First-principles data

compound & symmetry & theory & remark & formation energy [eV per atom] \\
\hline
Mn$_3$Pt$_5$ & P4/mmm, No. 123 & PBEsol & not the ground state & -0.2 \\